Formula; Symmetry; Case; Theory; Remark; Surface energy σ [J/m2]
Co19Si8B4 (100); C2, no. 5; -; r2SCAN; -; 2.5
La4Bi3; I-43d; (332) surface; r²SCAN+rVV10; -; 1.0
Ag3SbS4 (001); I-42m, no. 121; -; r2SCAN; -; 0.2
BaMg9Ag2 (210); I41/amd, no. 141; -; r2SCAN; -; 0.8
DyCu2Ge2 (103); I4/mmm, no. 139; -; PBEsol; -; 1.1
Sc9Al3N2 (001); P4/mmm, no. 123; -; r2SCAN; -; 1.3
MgNi2P (211); Pnma, no. 62; spin-restricted; r2SCAN; -; 1.4
CsScO2 (100); Fd-3m, no. 227; -; r2SCAN; perhaps lowered by a distortion; 0.8
SrCuGe3 (110); I4mm, no. 107; -; r2SCAN; -; 0.8
Ca2AlGe2; Ibam; (010) surface; r2SCAN; -; 0.5
Zn3WN4 (120); Pmn21, no. 31; -; LDA; -; 1.2
La11ScGa20O48 (101); F222, no. 22; -; r2SCAN; -; 1.4
Ce3Rh4; R-3; (02-21) surface; r2SCAN; -; 1.2
ScW7Mo24 (210); Fm-3m, no. 225; -; r2SCAN; -; 3.4
Pd7InGe2 (112); I4/mmm, no. 139; -; r2SCAN; -; 1.4
RbKCl2; R-3m; (10-14) surface; r2SCAN; -; 0.1